Simulation summary

crystal; system; method; remark; result
isolated neutral Se–Cs diatomic system; lowest state found, referenced to the free atoms; scalar-relativistic CCSD(T); not checked against measurements; "interaction energy (0.7 Å apart) 922.6 eV; interaction energy (0.8 Å apart) 561.3 eV; interaction energy (0.9 Å apart) 353.1 eV; interaction energy (1 Å apart) 231.9 eV; interaction energy (1.1 Å apart) 157.2 eV; interaction energy (1.2 Å apart) 108.1 eV"
aqueous Si–N bond cleavage in Si(OH)3-N(SiH3)2 (Si3N4 cluster model) by H2O with the assistance of HF; associative pathway, 3 additional explicit waters, etchant concentration 1 mol/L; r²SCAN-D4/SMD//B3LYP-D4; "this method missed its lab check; in ωB97M-V/SMD it lies below a neighboring minimum, so is no barrier from that side"; Gibbs energy of the second transition state relative to the separated reactants (Si-N breaks and H transfer, 25 °C) 47.1 kJ/mol